First-principles data

| crystal | symmetry | case | method | remark | result |
|---|---|---|---|---|---|
| Ti4S4TeSe3 | P3m1 | - | PBE+D3(BJ) | - | atomic volume 20.0 Å^3/atom |
| Rb2KScH6 (110) surface | Fm-3m | 13.0 Å thick | DFT-PBE | - | E_surf 0.26 J m⁻² |
| ScPdSb | - | film, in (110) orientation,, ~9 Å thick, indexed on the ordered crystal's axes | DFT-PBE | doubtful: the gap is so narrow that the bands may be crossed or inverted | calculated VBM–CBM gap 0.08 eV |
| Mg2CdHg2S5 | I-4m2 | (100) surface, 4.1 Å film | HSEsol | doubtful: the cells may differ in a second way, such as a distortion that only some of them made, so their differences needn't come from the stated change | electron affinity 3.39 eV |
| TiCuSb (10-10) surface | P6_3/mmc | 7.8 Å thick | WC | - | DOS near E_F (about ±0.2 eV) 0.871 states/eV per atom |
| InCu3O2 | R-3m | - | DFT-PBE | - | DOS near E_F (about ±0.4 eV) 0.078 states/eV per atom |
| Hf3ZrS5Se3 | Pm | two-dimensional crystal, layer number N = 1 | r2SCAN+D3(BJ) | - | average electron effective mass 0.38 m₀ |
| In4Al3GaO12 | R3 | - | MACE-MPA-0 (machine-learned potential) | - | heat of formation -2.22 eV atom⁻¹ |
| MgPbSSe (11-20) surface | R3m | 8.1 Å thick | DFT-PBE | - | ionization potential 5.17 eV |
| ZrHf2N4 | Pm | neutral N interstitial (N_i), periodic cell with 28 atoms | DFT-PBE | - | maximum change in position of a host atom 0.175 Å |
| C15 HfZn2 | Fd-3m | Ta substituting for Hf, 25% Ta | rev-vdW-DF2 | - | DOS near E_F (about ±0.4 eV) 0.870 states/eV per atom |
| Nb2Cr2CN | P21/m | (010) surface, 4.6 Å film | DFT-PBEsol | doubtful | work function Φ 4.06 eV |